Simulation summary

Q: What does r2SCAN meta-GGA give for the (0001) surface of TlPbSbO6 in P312?
A: The ionization potential (IP) is 7.8 eV.

Task: estimate the r2SCAN meta-GGA result for a (111)-oriented surface of FeO in C2/c.
Answer: ionization potential (IP) 3.8 eV

Q: What does r2SCAN meta-GGA give for a (100)-oriented surface of Ba$_2$O$_5$RbV in I4/mcm?
A: The ionization potential (IP) is 3.4 eV.

Task: estimate the r2SCAN+rVV10 result for a (0001)-oriented surface of InNbO$_3$ in R$\bar{3}$.
Answer: ionization potential (IP) 4.4 eV

Task: estimate the r2SCAN meta-GGA result for a (111)-oriented surface of F$_6$OPb$_2$Ti in C2/m.
Answer: ionization potential (IP) 7.0 eV

Task: estimate the r2SCAN meta-GGA result for a (010)-oriented surface of As$_2$CoFeHfTa in Pmn2$_1$ (spin-unpolarized).
Answer: ionization potential (IP) 4.0 eV

Task: estimate the r2SCAN meta-GGA result for the (100) surface of Na2Sr4(O2)5 in P21/c.
Answer: ionization potential (IP) 3.1 eV

Task: estimate the r2SCAN meta-GGA result for the (0001) surface of SrPb2V2O8 in R-3m.
Answer: ionization potential (IP) 6.1 eV

Task: estimate the r2SCAN meta-GGA result for a (20$\bar{2}$1)-oriented surface of BaCa$_3$Li$_6$N$_8$P$_2$ in P$\bar{3}$m1.
Answer: ionization potential (IP) 2.8 eV

Q: What does r2SCAN meta-GGA give for a (10$\bar{1}$0)-oriented surface of hexagonal Li$_2$O$_2$ in P6$_3$/mmc?
A: The ionization potential (IP) is 3.6 eV.

Q: What does r2SCAN+rVV10 give for a (100)-oriented surface of griceite (FLi)?
A: The ionization potential (IP) is 8.1 eV.
In the lab, FLi (Fm-3m) shows an ionisation energy of 12.3 eV (approximate; called work function, vacuum level to valence band top).

Task: estimate the r2SCAN+rVV10 result for a (110)-oriented surface of In$_3$Se$_4$Tl in I422.
Answer: ionization potential (IP) 4.5 eV

Q: What does r2SCAN+U give for a (010)-oriented surface of AlFe$_2$O$_{12}$V$_3$ in Cmcm?
A: The ionization potential (IP) is 8.5 eV.

Task: estimate the r2SCAN meta-GGA result for a (001)-oriented surface of Mg$_2$Se$_8$Sn$_2$Zr in P2$_1$2$_1$2$_1$.
Answer: ionization potential (IP) 6.1 eV

Q: What does r2SCAN+rVV10 give for the (001) surface of MgHg3Te4 in I-42m?
A: The ionization potential (IP) is 5.5 eV.

Q: What does r2SCAN meta-GGA give for the (110) surface of Tm2Ge2O7 in Fd-3m (remark: 4f levels left out)?
A: The ionization potential (IP) is 5.1 eV.

Task: estimate the r2SCAN meta-GGA result for a (110)-oriented surface of BrCd$_{26}$CuSe$_{26}$ in F$\bar{4}$3m.
Answer: ionization potential (IP) 5.3 eV

Task: estimate the DFT (PBEsol) result for a (10$\bar{1}$0)-oriented surface of Ca$_3$Ga$_3$Ge$_2$O$_{14}$Sb in P321.
Answer: ionization potential (IP) 6.7 eV

Task: estimate the r2SCAN meta-GGA result for a (01$\bar{1}$2)-oriented surface of corundum-type In$_2$O$_3$.
Answer: ionization potential (IP) 6.2 eV
Experiment gives In2O3 (Ia-3) an ionisation energy of 8.15 eV.

Task: estimate the r2SCAN meta-GGA result for a (001)-oriented surface of Gd$_4$O$_7$S$_3$Si$_2$ in I4$_1$/amd.
Answer: ionization potential (IP) 6.1 eV

Q: What does r2SCAN meta-GGA give for a (100)-oriented surface of BeGa$_2$N$_4$Si in Pna2$_1$?
A: The ionization potential (IP) is 5.8 eV.

Q: What does r2SCAN meta-GGA give for a (010)-oriented surface of Ga$_4$O$_9$Sb$_2$ in Pbam?
A: The ionization potential (IP) is 6.4 eV.

Q: What does r2SCAN+rVV10 give for the (001) surface of Rb2CuVTe4 in Fddd?
A: The ionization potential (IP) is 4.2 eV.

Task: estimate the r2SCAN+U result for a (0001)-oriented surface of CsFeNi$_3$O$_8$ in R$\bar{3}$m.
Answer: ionization potential (IP) 3.4 eV

Task: estimate the r2SCAN meta-GGA result for a (101)-oriented surface of CsNa$_2$S$_4$V in I$\bar{4}$2m.
Answer: ionization potential (IP) 4.4 eV

Q: What does r2SCAN meta-GGA give for a (0001)-oriented surface of Cs$_2$O$_2$Sr in R$\bar{3}$m?
A: The ionization potential (IP) is 1.9 eV.

Task: estimate the r2SCAN meta-GGA result for the (11-1) surface of CuGaSi2O6 in C2/c.
Answer: ionization potential (IP) 5.8 eV

Task: estimate the r2SCAN meta-GGA result for a (001)-oriented surface of AsGe in C2/m.
Answer: ionization potential (IP) 5.5 eV

Q: What does r2SCAN+rVV10 give for a (102)-oriented surface of Be$_3$HgTe$_4$ in I$\bar{4}$2m?
A: The ionization potential (IP) is 5.5 eV.

Task: estimate the r2SCAN+rVV10 result for a (101)-oriented surface of CuLiSnTe$_2$ in Pnma.
Answer: ionization potential (IP) 4.1 eV

Task: estimate the r2SCAN meta-GGA result for a (10$\bar{1}$0)-oriented surface of CaO in P6$_3$/mmc.
Answer: ionization potential (IP) 2.3 eV

Task: estimate the r2SCAN+rVV10 result for a (0001)-oriented surface of O$_9$Te$_4$ in R$\bar{3}$.
Answer: ionization potential (IP) 6.9 eV